1. NiCN2 (P-6m2, hexagonal): optPBE-vdW net magnetization 0.00 μB/atom
2. Rb2HfBr4I2 (C2/m), +2.4% uniaxial strain along [010]: PBEsol computed bandgap energy 2.69 eV
3. RbCdIrBr4Cl2 (C2): TM V/N 32.1 Å³ per atom
4. SrSbO2Cl (Cmcm, orthorhombic): MACE-MPA-0 (machine-learned potential) V/N 19.6 Å³ per atom
5. GaHg2CuTe3S (Cm, monoclinic), +1.2% biaxial strain parallel to (001): PBEsol largest Te–ligand distance in the first coordination shell 2.808 angstrom, strain along the (001) plane normal -1.554 %
6. CuSnO3 (Pnma): LDA net magnetization 0.20 μB/atom
7. Mg2Ba2As2O (I4/mmm, tetragonal): SOGGA (remark: without LO-TO splitting) ω_max(Γ) 381 1/cm
8. Zn3Ni (I4/mmm, tetragonal): r²SCAN+rVV10 V/N 12.4 Å³ per atom